Crystal, Symmetry, System, Method, Remark, Result
amorphous Al2O3 with 7.2 OH/nm², -, "band of the symmetric C-H stretch of CH3 bonded to Si (3 modes per cell) at the reacting site after the step O-H* + SiMe3(NMe2) → O-SiMe3* + HNMe2, 1.1 nm² cell", rev-vdW-DF2, "not checked against measurements; one small patch, and a learned potential made the glass; the product may have lower forms", I_IR per cell (E ⊥ surface) 6.3 km/mol
alpha-quartz SiO2, P3221, "carbon–germanium complex (CO–GeSi), charge 0, C1 symmetry, atom: the defect's C, with 1 Si and 1 Ge as neighbours", r2SCAN, -, highest local vibrational mode (LVM) frequency with only this atom allowed to move 967 1/cm; Einstein-oscillator wavenumber ν̃_E for one atom vibrating along its second-stiffest axis in an otherwise rigid lattice 454 1/cm; Einstein-oscillator wavenumber ν̃_E for one atom vibrating along its axis of smallest force constant in an otherwise rigid lattice 284 1/cm
polar orthorhombic (Pca21) ZrO2 with Ba on 6.25% of the cation sites and compensating vacancies on 3.12% of the O sites, -, "(001) film at -2% biaxial strain, one quasi-random Zr30Ba2O62 cell", LDA, not checked against measurements, "mean static k value at fixed strain 24.0; out-of-plane static dielectric constant at fixed strain 28.0; mean high-frequency relative permittivity 5.45; static dielectric tensor component ε_11 at fixed strain, with 1 along the long axis a 20.5; constant-strain static dielectric constant, b-axis component 23.4; static dielectric tensor component ε_33 at fixed strain, with 3 along the polar axis c 28.0"
wurtzite GaN with B on 8.33% of the cation sites, -, "(0001) film at -2% biaxial strain, one quasi-random Ga44B4N48 cell", r2SCAN, not checked against measurements, static relative permittivity ε_r normal to c at constant strain 9.22; ε_33^S (static) 11.04
amorphous form of In2O3, -, "O atom (bonded to 4 In; 3.53 Å from the defect) at an O vacancy (charge 0; the missing O was bonded to 4 In; nearest metals In at 1.6 Å, In at 2.1 Å, In at 2.1 Å and In at 2.7 Å)", r2SCAN, such values missed their lab check; a learned potential made the glass; it may ionize in a larger cell, NQCC C_Q for ¹⁷O -2.14 MHz; electric field gradient asymmetry parameter 0.36
"monoclinic (P21/c) HfO2 with Zr on 75% of the cation sites, with the dopants filling adjacent cation planes in turn, normal to the polar phase's c axis", -, "stress-free, Zr24Hf8O64 cell", HSE06 on r²SCAN+rVV10 geometries, not checked against measurements, ΔE vs. Pca2_1 -63.7 meV per formula unit
reaction [VO2(OH)2]⁻ + C3H4O4 ⇌ [VO2(C3H2O4)(H2O)]⁻ + H2O in aqueous solution, -, "ligand, in any protonation state: malonate", DLPNO-CCSD(T)/CBS//B3LYP-D4 plus ωB97M-V/SMD solvation with no outer waters, "not checked against measurements, and ωB97M-V/SMD's mean absolute error on binding constants is 8.1 log units; a large T1 diagnostic", logarithm of the equilibrium constant (log_10 K) at 25 °C 4.0
reaction Ti(CH3CH(CH3)O)3(NH2)* → Ti(CH3CH(CH3)O)3* + NH2* on N/Ti-terminated TiN(100), -, -, harmonic transition-state theory on optB88-vdW//rev-vdW-DF2, the same calculation in rev-vdW-DF2 missed its lab check on barriers, "200 °C forward rate constant, log10(k/s⁻¹) -3.5; 300 °C forward rate constant, log10(k/s⁻¹) -0.4; 400 °C forward rate constant, log10(k/s⁻¹) 1.7; log10 of the site-normalized backward rate constant in s⁻¹ at unit coverages, 300 °C 10.7"
zinc-blende AlP, -, "tin on the phosphorus site (SnP), charge -1", HSE06, -, Sn–Al distance to the 4 nearest Al neighbors 2.52 Å; force constant k of the Sn–Al stretch (4 nearest Al atoms) 8.3 eV/Å²
LaScO3 perovskite, -, "(111) film at +2% biaxial strain, space group P21/c, pseudocubic axes a ≤ b ≤ c", PBEsol, the same calculation in r2SCAN+rVV10 missed its lab check; r2SCAN+rVV10 missed a lab check of how strain shifts anatase's soft mode, wavenumber of the soft transverse optical phonon polarised along a 152 1/cm; ω_soft (E ∥ b) 152 1/cm; soft-mode frequency ω_s in the c direction 128 1/cm; soft-mode fraction of the ionic dielectric constant along a 0.27; b-axis soft-mode contribution normalized to the b-axis ionic dielectric constant 0.27; fraction of the c-axis ionic permittivity due to the soft mode 0.56
adsorbed platinum cluster of 2 atoms on single-layer MoS2, -, lowest flat-lying form, r²SCAN+rVV10, -, r_min(Pt-Pt) within the cluster 2.84 Å; d_min(S_surf) 2.22 Å; cluster charge by Bader (QTAIM) partitioning 0.11 e; total Hirshfeld spin moment of the cluster 0.0 μ_B; adhesion energy relative to the free cluster frozen in its supported geometry (positive = bound) 4.30 eV
"Si(100) (bare, buckled dimers, p(2×2)) vs. SiO2 (amorphous, 4.1 OH nm⁻²)", -, "initial uptake of BCl3 with no inhibitor, precursor at 10 Pa", transition-state theory on HSE06-D3(BJ)//r²SCAN+rVV10 (no better than guessing on published processes), "r2SCAN+rVV10 missed its lab check on sticking probabilities; first steps on ideal surfaces, not a film's selectivity; one patch of a glass that a learned potential made; the slab has a lower form; this approach missed its lab check on selectivity; uptake on bare Si may be too high", log10[r_uptake(bare Si)/r_uptake(SiO2)] at 400 °C 0.8; log10[r_uptake(bare Si)/r_uptake(SiO2)] at 500 °C 0.2
reaction Ti(CH3)2Cp2* → Ti(CH2)(CH3)Cp2* + H* on Si-terminated C54-TiSi2(111), -, -, harmonic transition-state theory on rev-vdW-DF2, this method missed its lab check on barriers, "200 °C forward rate constant, log10(k/s⁻¹) 8.0; 300 °C forward rate constant, log10(k/s⁻¹) 8.7; 400 °C forward rate constant, log10(k/s⁻¹) 9.2; log10 of the site-normalized backward rate constant in s⁻¹ at unit coverages, 300 °C 4.2; log10 of the reactive uptake coefficient per gas-surface collision at T = 300 °C -3.2"
bare NiAl(110) surface, -, "surface Al atom (bonded to 6 Ni and 3 Al, and to Cl of the adsorbate; 0.2 Å above the adsorbate-free surface's top heavy atom) beside reacted GaCl3 (split into Cl2Ga (on Al and Ni) and Cl (on Al and Ni)), coverage 1.08 per nm²", PBEsol ΔSCF on r²SCAN+rVV10 geometries, "its lab check passed, but had no case like this; its calibration, in a metal, may not carry over; other products may be lower", BE(Al 2p3/2) relative to the Fermi edge with single-line experimental calibration 72.95 eV
"Al-substituted polar orthorhombic ZrO2 with Al on 6.25% of cation sites, having compensating vacancies on 1.56% and uncompensated vacancies on 3.12% of its O sites", -, "stress-free, one quasi-random Zr30Al2O61 cell, uniform polarization reversal through the tetragonal structure", r²SCAN+rVV10, -, V‡ per cation site 33.51 Å^3; calculated band-gap energy (at the transition state) 0.9 eV
t-ZrO2 (space group P42/nmc) co-doped with 12.5% Y and 6.25% Ti on cation sites plus 3.12% compensating V_O per O site, -, "stress-free, one quasi-random Zr26Y4Ti2O62 cell", r²SCAN+rVV10, "the tetragonal cell is distorted, and is tetragonal only on average; the cell is held, and may deform if free", effective polar optical phonon frequency 255 1/cm
"single Ag atom on S-deficient freestanding monolayer 1T-ZrS2, one S atom removed from the top surface", -, "where it lands from above, in a periodic sheet of 47 atoms", HSE06+rVV10 on r²SCAN+rVV10 geometries, the spin state depends on the k-mesh, "absolute HOMO level on the vacuum scale, atom side -5.19 eV; E_LUMO − E_vac (atom side) -4.90 eV"
I loss from GeClI2⁺ to give GeClI⁺ in the gas phase, -, -, ωB97M-V//ωB97X-D3(BJ), not checked against measurements, reaction energy for dissociation at 0 K 2.37 eV
adsorbed HCO on Rh(111) with preadsorbed CO at 6.0 per nm², -, 1.01 nm² cell, r²SCAN+rVV10//rev-vdW-DF2, the same calculation in rev-vdW-DF2 missed its lab check on clean surfaces; the slab's lower magnetic state isn't used, "formation energy (gas-phase references: CH4, H2O, H2) 1.27 eV"
bilayer of a-HfO2 on top of a-In3GaZn2O8, -, "N on O's site with added H (charge +2; 1.6 Å into the amorphous In3GaZn2O8 from the interface; nearest its centre are H at 0.5 Å, N at 0.5 Å and O at 1.7 Å) in a stack", PBEsol on HSE06 geometries, atoms' shifts narrowly missed their lab check; one small model of the interface; includes a wider rearrangement of the stack; a lower structure may be missing, "initial-state O 1s binding energy shift due to the defect, for a single atom 3.4 Å from the defect centre 0.27 eV; initial-state Hf 4f binding energy shift due to the defect, for a single atom 3.5 Å from the defect centre 0.08 eV; initial-state O 1s binding energy shift due to the defect, for a single atom 3.5 Å from the defect centre 0.12 eV; initial-state ΔBE(O 1s) due to the defect (single atom, lower ΔBE of 2 site types 3.7 Å from defect center) 0.00 eV; defect-induced initial-state O 1s binding-energy shift for one atom 3.7 Å from the defect center (higher-valued of 2 site types at that distance) 0.57 eV"
cleavage of the Si–O bond by aqueous OH⁻ in the SiF3-OSi(OH)2F cluster model of SiO2, -, "3 further explicit waters, etchant at 1 mol/L, an alternative to the lowest path found, associative path", ωB97M-V/SMD//B3LYP-D4, this method missed its lab check; the vibrations don't confirm a saddle, ΔG‡ at 25 °C (maximum rise in G from the reactants or any prior minimum) 70.3 kJ/mol
the gas-phase ion-pair formation e⁻ + AsH2(OEt) → AsH2⁻ + OEt⁺ (rearranged) + e⁻, -, -, r²SCAN-D4//ωB97X-D3(BJ), not checked against measurements, thermodynamic threshold energy at 0 K 7.86 eV
gaseous InMe(NHtBu), -, name: (tert-butylamido)(methyl)indium, ωB97M-V//ωB97X-D3(BJ), not checked against measurements, vertical IP 6.98 eV; adiabatic IE 5.83 eV; EA_v 0.98 eV; EA_adiab 1.59 eV; first VDE of the corresponding monoanion 1.84 eV
AlO adsorbed on Ru(0001), -, -, RPBE//rev-vdW-DF2, the same calculation in rev-vdW-DF2 missed its lab check, "E_f [reference phases: Al(s), H2O(g), H2(g)] -0.56 eV"